Calculated properties

Within revTPSS, Ni6NbZr in P-6m2, #187 is found to have a net magnetic moment μ of 0.00 μ_B/atom.

Within HSE, SnF3 in Fm-3m is found to have a net magnetic moment μ of 0.00 μ_B/atom.

Within HSE, Pb3As2O8 in P21/c, #14 is found to have a net magnetic moment μ of 0.00 μ_B/atom.

Within HSE, TmInB2O6 in R-3, #148 (remark: 4f moments left out) is found to have a net magnetic moment μ of 0.00 μ_B/atom.

GdV2O4 in I41/amd was studied in HSE, where its net magnetic moment μ equals 0.00 μ_B/atom.

RbSH in P21/m, #11 was studied in r2SCAN+rVV10, where its net magnetic moment μ equals 0.00 μ_B/atom.

AlLiAs2O7 in C2, #5 was studied in r2SCAN+rVV10, where its net magnetic moment μ equals 0.00 μ_B/atom.

Within r²SCAN, Cu5Ge2 in Cmcm is found to have a net magnetic moment μ of 0.00 μ_B/atom.

Within r2SCAN+rVV10, ZrCuCsS3 in Cmcm, #63 is found to have a net magnetic moment μ of 0.00 μ_B/atom.

Within r²SCAN, CdCu2SiSe2S2 in C2, #5 is found to have a net magnetic moment μ of 0.00 μ_B/atom.

Within HSE, SnZnAg2S4 in I-4, #82 is found to have a net magnetic moment μ of 0.00 μ_B/atom.

GaZn2Mo in P4/mmm, #123 was studied in r²SCAN (remark: the magnetic order is undecided), where its net magnetic moment μ equals 0.14 μ_B/atom.

Within rev-vdW-DF2, PdTeSe in P-3m1, #164 is found to have a net magnetic moment μ of 0.00 μ_B/atom.

Within r²SCAN, LaBiF6 in Amm2 is found to have a net magnetic moment μ of 0.00 μ_B/atom.

Within r2SCAN+rVV10, MgCd4TeS4 in I-4 is found to have a net magnetic moment μ of 0.00 μ_B/atom.

Within PBE0, BaO3 in Aea2, #41 is found to have a net magnetic moment μ of 0.00 μ_B/atom.

Within r2SCAN+rVV10, CuCsS3 in C2/c, #15 is found to have a net magnetic moment μ of 0.00 μ_B/atom.

Ga2MgLi3 in C2/m, #12 was studied in r²SCAN, where its net magnetic moment μ equals 0.00 μ_B/atom.

Within r2SCAN+rVV10, Sb in Im-3m, #229 is found to have a net magnetic moment μ of 0.00 μ_B/atom.

stannite ZnCu2SiTe4 was studied in HSE, where its net magnetic moment μ equals 0.00 μ_B/atom.

Ga8GeO14 in Pmc21, #26 was studied in r²SCAN, where its net magnetic moment μ equals 0.00 μ_B/atom.

Within GGA-PBEsol, Al4Fe3Mn2 in P-3m1, #164 (remark: the magnetic order is undecided) is found to have a net magnetic moment μ of 0.00 μ_B/atom.

ZrSr2O4 in P42/ncm, #138 was studied in r²SCAN, where its net magnetic moment μ equals 0.00 μ_B/atom.

ZrSi2 in Fddd, #70 was studied in r²SCAN, where its net magnetic moment μ equals 0.00 μ_B/atom.

Ag2O3 in Fdd2 was studied in r2SCAN+rVV10, where its net magnetic moment μ equals 0.00 μ_B/atom.

Pd7La3Ge4 in Immm, #71 was studied in r²SCAN, where its net magnetic moment μ equals 0.00 μ_B/atom.

BiHgNa3 in P21/m, #11 was studied in r2SCAN+rVV10, where its net magnetic moment μ equals 0.00 μ_B/atom.

Mg2PbGeN4 in Pmn21, #31 was studied in r²SCAN, where its net magnetic moment μ equals 0.00 μ_B/atom.

Within vdW-DF3-opt2, Cd2SiTe4 in I-4 is found to have a net magnetic moment μ of 0.00 μ_B/atom.

SrPd3Bi2 in C2/m was studied in r2SCAN+rVV10, where its net magnetic moment μ equals 0.00 μ_B/atom.

Ba3Si2As4 in C2/c, #15 was studied in HSE, where its net magnetic moment μ equals 0.00 μ_B/atom.

Within r²SCAN, Bi5Sr8As in I-4, #82 is found to have a net magnetic moment μ of 0.00 μ_B/atom.